α-cristobalite SiO2(101) with 4.9 single silanols per nm², surface O atom (bonded to H and Si, and to Hf of the adsorbate; level with the adsorbate-free surface's top heavy atom) beside the adsorbed product of the step Hf-O-H* + ZrCl4 → Hf-O-ZrCl3* + HCl (earlier: HfCl4 binds at O-H and loses Cl as HCl, then H2O replaces the grafted group's Cl with OH, releasing HCl (three times)), coverage 0.61 per nm² | r²SCAN on r²SCAN+rVV10 geometries (remark: the product may have lower forms) | Bader atomic charge q(O) in the electronic ground state: -1.47 e | Bader charge on O in the core-hole state, including the charge of the hole: -0.90 e
monoclinic HfO2 (P21/c), interstitial hydrogen complexed with interstitial oxygen, net charge -1 e | DFT (r2SCAN) | Bader charge on a single O atom at 4.5 Å from the defect centre: -1.27 e